Calculated properties

Hf3ZrO8 (space group P-1), Cl on O's site, site 2i at 0.43 0.35 0.83 by hybrid DFT (HSE06) (remark: further charges may be stable) -> trap level E_t − E_v (0/+) 4.86 eV, trap depth E_c − E_t (0/+) 0.65 eV
C18H18Br2N2 (space group P21/c), S on N's site by DD-RSH-CAM -> trap level E_t − E_v (0/+) 2.08 eV, trap depth E_c − E_t (0/+) 3.67 eV, trap level E_t − E_v (-/0) 5.16 eV, trap depth E_c − E_t (-/0) 0.59 eV
Ba₂YAlSe₅ (space group P-1), aluminum on the yttrium site (AlY) by DD-RSH-CAM (remark: further charges may be stable) -> trap level E_t − E_v (0/2+) 0.39 eV, trap depth E_c − E_t (0/2+) 2.64 eV
(211) ThRu₄P₁₂ surface (space group Im-3), terminated by Ru (out of ThRu₂) over P, from the bulk band edges by hybrid DFT (HSE06) -> CBM depth below vacuum 3.71 eV
(100) tetragonal tungsten bronze Ba₃Nb₅O₁₅ surface, terminated by O (out of NbO₂) over NbO by DFT (r2SCAN) -> shift of the outer O atoms toward the vacuum, relative to the slab midplane -0.13 Å
Dy5Tl3 (space group P63/mcm), (10-11) surface, ending in Dy over DyTl by DFT (r2SCAN) -> work function φ 3.29 eV
clinoenstatite (MgSiO₃), lithium-for-magnesium substitution (LiMg), 4e Wyckoff site, (x, y, z) = (0.24, 0.01, 0.46) by hybrid DFT (HSE06) (remark: further charges may be stable) -> photoluminescence linewidth at 300 K for recombination of a conduction-band electron with the defect in charge state 0 0.86 eV
(110) Zr₃TiN surface (space group C2/m), terminated by Zr over Zr, Zr and Zr by DFT (r2SCAN) -> work function φ 3.86 eV
(001) BaAg₂GaSn surface (space group Imm2), terminated by half a layer of Ag over Ba and, on the other side, terminated by half a layer of Ag over Sn by DFT (r2SCAN) -> surface energy γ̄ (mean of top and bottom surfaces) 0.78 J m⁻², mean direction-averaged surface stress (tensile positive) 0.6 N/m
LaPdCu (space group P-6m2), (0001) surface, ending in half a plane of La over PdCu by DFT (r2SCAN) -> work function φ 2.16 eV
(010) MgTi₁₁O₂₀ surface (space group Cm), terminated by 2 O over Ti₂O₂, Ti₂O₂, 2 O and MgTiO₂, from the bulk band edges by r2SCAN+U -> CBM depth below vacuum 3.77 eV
SbO(AsO₄) (space group P2₁2₁2₁), chlorine-for-oxygen substitution (ClO), site at 0.05 0.5 0.97, multiplicity 4, Wyckoff letter a by r2SCAN with HSE06 band edges -> 300 K emission peak width (FWHM) for capture of a VBM hole by the -1 charge state 0.62 eV
Ti3.5V0.5O7 (space group P1), random alloy by r2SCAN+U -> mean abs. μ_spin in Ti spheres 0.20 Bohr magnetons, mean abs. μ_spin in V spheres 1.87 Bohr magnetons
AgC3O5N5 (space group P21/c), O vacancy, site 4e at 0.1 0.66 0.47 by DD-RSH-CAM -> trap level E_t − E_v (0/+) 1.24 eV, trap depth E_c − E_t (0/+) 3.28 eV
Ga2TeS2 (space group I41md), interstitial S by r2SCAN+rVV10 with HSE06 band edges -> trap level E_t − E_v (0/+) 0.40 eV, trap depth E_c − E_t (0/+) 2.62 eV, trap level E_t − E_v (2-/0) 2.48 eV, trap depth E_c − E_t (2-/0) 0.54 eV
HfO2 (space group Pca21), Sc on Hf's site next to Ti on Hf's site by hybrid DFT (HSE06) (remark: the host may rearrange around Sc_Hf–Ti_Hf(+2); shallow levels aren't counted) -> highest stable q 2 e